Relaxed structures from a DFT study of Al(CH2CHCH2)Cl adsorbed on Al-terminated Ni2Al3(10-11)

They can include metastable forms and reference structures, such as a clean host or a free molecule. Learned potentials proposed many of the starting structures, and made any amorphous part.

A slab (Al61C3ClH5Ni30), relaxed in rev-vdW-DF2 with the first 50 atoms held:
100
Lattice="11.7163 0 0 -5.5533 10.3166 0 0 0 25" pbc="T T F"
Al 5.361 1.13 6
Al 1.908 3.193 6
Al -1.546 5.256 6
Al 6.716 7.32 6
Al 3.262 9.383 6
Al 2.685 0.572 6.107
Al 8.154 1.882 6.054
Al -0.769 2.635 6.107
Al 4.7 3.946 6.054
Al 7.493 4.698 6.107
Al 1.246 6.009 6.054
Al 4.039 6.762 6.107
Al -2.208 8.072 6.054
Al 0.585 8.825 6.107
Al 6.055 10.136 6.054
Ni 9.837 0.777 7.418
Ni 6.383 2.841 7.418
Ni 2.929 4.904 7.418
Ni -0.524 6.967 7.418
Ni -3.978 9.031 7.418
Ni 7.162 0.221 7.528
Ni 3.708 2.284 7.528
Ni 0.254 4.348 7.528
Ni -3.2 6.411 7.528
Ni 5.063 8.474 7.528
Al 2.598 0.427 8.839
Al -0.856 2.49 8.839
Al 7.407 4.553 8.839
Al 3.953 6.617 8.839
Al 0.499 8.68 8.839
Al 5.391 1.179 8.892
Al 8.184 1.932 8.946
Al 1.937 3.243 8.892
Al 4.73 3.995 8.946
Al -1.517 5.306 8.892
Al 1.276 6.059 8.946
Al 6.746 7.369 8.892
Al -2.178 8.122 8.946
Al 3.292 9.433 8.892
Al 6.085 10.185 8.946
Ni 7.074 0.074 10.257
Ni 3.62 2.138 10.257
Ni 0.166 4.201 10.257
Ni -3.287 6.264 10.257
Ni 4.975 8.328 10.257
Ni 0.945 1.582 10.366
Ni 9.207 3.645 10.366
Ni 5.753 5.708 10.366
Ni 2.299 7.771 10.366
Ni -1.155 9.835 10.366
Al 8.134 1.797 11.626
Al -2.274 8.014 11.626
Al 5.998 10.04 11.645
Al 1.979 3.312 11.692
Al 4.665 3.856 11.65
Al 7.429 4.555 11.707
Al 1.183 5.935 11.65
Al 3.978 6.659 11.713
Al 0.49 8.701 11.707
Al 2.644 0.486 11.774
Al 5.445 1.211 11.762
Al -0.825 2.558 11.773
Al -1.515 5.369 11.762
Al 6.765 7.399 11.788
Al 3.308 9.464 11.787
Ni 0.845 1.415 13.125
Ni 9.883 0.849 13.184
Ni 2.987 5 13.218
Ni 5.651 5.528 13.179
Ni 2.189 7.596 13.179
Ni -3.938 9.104 13.186
Ni 6.426 2.927 13.266
Ni 9.11 3.426 13.268
Ni -0.469 7.046 13.267
Ni -1.302 9.646 13.268
Al 1.898 3.178 14.329
Al 5.215 1.167 14.443
Al 7.943 1.532 14.364
Al 4.543 3.729 14.448
Al 7.569 4.806 14.434
Al -1.444 5.145 14.443
Al 1.13 5.768 14.448
Al -2.417 7.72 14.365
Al 0.644 8.943 14.434
Al 4.045 6.772 14.486
Al 6.685 7.328 14.53
Al 3.285 9.361 14.526
Al 5.997 10.041 14.501
Al 2.54 0.49 14.721
Al -0.773 2.469 14.721
Al 5.084 8.516 16.352
C 0.118 0.199 16.599
C 1.668 0.24 16.564
C -0.581 1.583 16.565
H 10.113 1.481 16.971
H -3.489 9.609 16.973
H 2.012 1.046 17.24
H -0.036 2.268 17.242
H 5.997 10.039 17.563
Cl 4.696 7.915 18.374

A slab (Al61C3ClH5Ni30), relaxed in rev-vdW-DF2 with the first 50 atoms held:
100
Lattice="11.7163 0 0 -5.5533 10.3166 0 0 0 25" pbc="T T F"
Al 5.361 1.13 6
Al 1.908 3.193 6
Al -1.546 5.256 6
Al 6.716 7.32 6
Al 3.262 9.383 6
Al 2.685 0.572 6.107
Al 8.154 1.882 6.054
Al -0.769 2.635 6.107
Al 4.7 3.946 6.054
Al 7.493 4.698 6.107
Al 1.246 6.009 6.054
Al 4.039 6.762 6.107
Al -2.208 8.072 6.054
Al 0.585 8.825 6.107
Al 6.055 10.136 6.054
Ni 9.837 0.777 7.418
Ni 6.383 2.841 7.418
Ni 2.929 4.904 7.418
Ni -0.524 6.967 7.418
Ni -3.978 9.031 7.418
Ni 7.162 0.221 7.528
Ni 3.708 2.284 7.528
Ni 0.254 4.348 7.528
Ni -3.2 6.411 7.528
Ni 5.063 8.474 7.528
Al 2.598 0.427 8.839
Al -0.856 2.49 8.839
Al 7.407 4.553 8.839
Al 3.953 6.617 8.839
Al 0.499 8.68 8.839
Al 5.391 1.179 8.892
Al 8.184 1.932 8.946
Al 1.937 3.243 8.892
Al 4.73 3.995 8.946
Al -1.517 5.306 8.892
Al 1.276 6.059 8.946
Al 6.746 7.369 8.892
Al -2.178 8.122 8.946
Al 3.292 9.433 8.892
Al 6.085 10.185 8.946
Ni 7.074 0.074 10.257
Ni 3.62 2.138 10.257
Ni 0.166 4.201 10.257
Ni -3.287 6.264 10.257
Ni 4.975 8.328 10.257
Ni 0.945 1.582 10.366
Ni 9.207 3.645 10.366
Ni 5.753 5.708 10.366
Ni 2.299 7.771 10.366
Ni -1.155 9.835 10.366
Al 4.663 3.856 11.637
Al 1.187 5.94 11.631
Al 5.998 10.06 11.646
Al 2.596 0.421 11.685
Al 8.096 1.776 11.677
Al -0.848 2.489 11.691
Al 7.417 4.585 11.713
Al -1.477 5.344 11.736
Al 3.952 6.623 11.69
Al -2.273 7.964 11.71
Al 5.399 1.219 11.8
Al 1.962 3.286 11.771
Al 6.759 7.427 11.756
Al 0.536 8.733 11.764
Al 3.324 9.456 11.823
Ni 9.11 3.497 13.143
Ni 0.844 1.401 13.202
Ni 5.635 5.539 13.18
Ni -0.523 7.045 13.211
Ni 2.184 7.584 13.2
Ni -1.238 9.652 13.15
Ni 9.882 0.883 13.28
Ni 6.463 2.913 13.255
Ni 2.992 4.992 13.274
Ni -3.906 9.115 13.292
Al 2.788 0.665 14.399
Al -0.707 2.776 14.417
Al 4.563 3.636 14.398
Al -1.672 5.338 14.409
Al 1.02 5.695 14.357
Al 4.116 6.905 14.416
Al 6.812 7.271 14.431
Al 5.861 9.822 14.399
Al 5.457 1.054 14.516
Al 1.923 3.175 14.472
Al 7.476 4.72 14.489
Al 8.142 1.849 14.599
Al 3.167 9.42 14.572
Al 0.506 8.635 14.661
Al -2.261 8.029 14.768
Al 7.05 0.081 16.46
C -1.562 8.458 16.632
C -0.032 8.374 16.675
H 0.276 7.311 16.768
H -1.87 9.503 16.839
Cl 8.275 2.1 16.945
H -2.022 7.838 17.424
C 0.651 9.215 17.778
H 1.378 8.641 18.37
H -0.07 9.684 18.461

A slab (Al61C3ClH5Ni30), relaxed in rev-vdW-DF2 with the first 50 atoms held:
100
Lattice="11.7163 0 0 -5.5533 10.3166 0 0 0 25" pbc="T T F"
Al 5.361 1.13 6
Al 1.908 3.193 6
Al -1.546 5.256 6
Al 6.716 7.32 6
Al 3.262 9.383 6
Al 2.685 0.572 6.107
Al 8.154 1.882 6.054
Al -0.769 2.635 6.107
Al 4.7 3.946 6.054
Al 7.493 4.698 6.107
Al 1.246 6.009 6.054
Al 4.039 6.762 6.107
Al -2.208 8.072 6.054
Al 0.585 8.825 6.107
Al 6.055 10.136 6.054
Ni 9.837 0.777 7.418
Ni 6.383 2.841 7.418
Ni 2.929 4.904 7.418
Ni -0.524 6.967 7.418
Ni -3.978 9.031 7.418
Ni 7.162 0.221 7.528
Ni 3.708 2.284 7.528
Ni 0.254 4.348 7.528
Ni -3.2 6.411 7.528
Ni 5.063 8.474 7.528
Al 2.598 0.427 8.839
Al -0.856 2.49 8.839
Al 7.407 4.553 8.839
Al 3.953 6.617 8.839
Al 0.499 8.68 8.839
Al 5.391 1.179 8.892
Al 8.184 1.932 8.946
Al 1.937 3.243 8.892
Al 4.73 3.995 8.946
Al -1.517 5.306 8.892
Al 1.276 6.059 8.946
Al 6.746 7.369 8.892
Al -2.178 8.122 8.946
Al 3.292 9.433 8.892
Al 6.085 10.185 8.946
Ni 7.074 0.074 10.257
Ni 3.62 2.138 10.257
Ni 0.166 4.201 10.257
Ni -3.287 6.264 10.257
Ni 4.975 8.328 10.257
Ni 0.945 1.582 10.366
Ni 9.207 3.645 10.366
Ni 5.753 5.708 10.366
Ni 2.299 7.771 10.366
Ni -1.155 9.835 10.366
Al 8.119 1.797 11.645
Al 6.03 10.049 11.633
Al 5.438 1.253 11.669
Al -0.837 2.512 11.694
Al 1.954 3.311 11.747
Al 4.638 3.869 11.674
Al 7.434 4.612 11.723
Al -1.469 5.352 11.744
Al 1.191 5.953 11.663
Al 3.947 6.635 11.726
Al -2.269 7.963 11.707
Al 2.638 0.483 11.767
Al 6.754 7.415 11.765
Al 0.542 8.751 11.795
Al 3.341 9.468 11.764
Ni 9.909 0.879 13.248
Ni 0.828 1.398 13.181
Ni 6.452 2.964 13.201
Ni 9.111 3.479 13.165
Ni 5.633 5.516 13.225
Ni -1.268 9.639 13.153
Ni 3.006 4.981 13.322
Ni -0.5 7.077 13.265
Ni 2.165 7.606 13.275
Ni -3.912 9.08 13.277
Al 5.393 1.109 14.23
Al 8.013 1.674 14.425
Al -0.711 2.763 14.423
Al 1.933 3.152 14.425
Al -1.646 5.327 14.401
Al 1.041 5.717 14.415
Al 6.83 7.237 14.449
Al 3.16 9.445 14.445
Al 5.855 9.783 14.38
Al 7.507 4.684 14.52
Al 4.12 6.911 14.456
Al 2.603 0.538 14.587
Al 4.622 3.696 14.597
Al -2.249 8.029 14.786
Al 0.506 8.804 14.756
Al 4.072 1.311 16.497
C -1.574 8.219 16.699
C -0.189 8.905 16.71
Cl 4.567 3.517 17.061
H -1.502 7.187 17.084
H 0.527 8.286 17.286
H -2.298 8.746 17.345
H 6.339 0.45 17.375
C -0.219 10.305 17.353
H -0.549 10.215 18.41
